Calculated properties

We ran ωB97M-V/SMD//B3LYP-D4 with 12 explicit outer waters and a learned potential's vibrations on the aqueous conversion of [In(C2H7NO)2(H2O)2]³⁺ (octahedral, singlet, ligand bound by 2 alcohol OH and 2 amine N, protonated at coordinated alcohol O ×2) to [In(C2H7NO)2(H2O)3]³⁺ (octahedral, singlet, ligand bound by 1 alcohol OH and 2 amine N, protonated at alcohol O and coordinated alcohol O) (balanced by liquid water; ligand, in any protonation state: ethanolamine) (remark: not checked against measurements; unsure by about 10 kJ/mol) and found that its standard Gibbs energy change at 25 °C is 10.0 kJ/mol.
We ran RPBE ΔSCF on r2SCAN+rVV10 geometries on a surface Ru atom (bonded to 9 Ru, and to Cl of the adsorbate; level with the adsorbate-free surface's top heavy atom; one of 7 alike) beside the adsorbed product of the step TiCl4 → TiCl3* + Cl* on adsorbate-free Ru(0001) (adsorbate coverage of 0.99 per nm²) (remark: its lab check passed, but had no case like this; the product may have lower forms) and found that its core-level Ru 3d5/2 binding energy (from the Fermi level, calibrated to one measured line) is 279.69 eV and its core-level Ru 3d5/2 binding-energy shift (relative to the substrate's own line) is -0.30 eV.